{"formula": "HfIrSb", "sg": "P-42m, tetragonal", "xc": "PET-OMat-S (machine-learned potential)", "VRH shear modulus G [GPa]": 62.31, "E_Hill [GPa]": 163.3, "elastic stiffness constant C11 [GPa]": 233.0, "elastic stiffness constant C12 [GPa]": 101.9, "elastic stiffness constant C13 [GPa]": 100.4, "elastic stiffness constant C33 [GPa]": 221.8}
{"formula": "Cd2ZnS2Te", "sg": "Imm2, orthorhombic", "xc": "HSE12+SOC", "electron band mass [m0]": 0.15}